DFT results

crystal	space group	case	theory	distance from the C atom to its nearest neighbour, Se (charge +3) [Å]	displacement of the C atom from the lattice site (charge +3) [Å]	distance from the C atom to its nearest neighbour, Se (charge +2) [Å]	displacement of the C atom from the lattice site (charge +2) [Å]	distance from the C atom to its nearest neighbour, Cd (charge 0) [Å]	displacement of the C atom from the lattice site (charge 0) [Å]
wurtzite cadmium(II) selenide	P63mc, #186	carbon at the selenium position (C_Se)	DD-RSH-CAM	1.73	0.43	1.83	2.49	2.30	0.04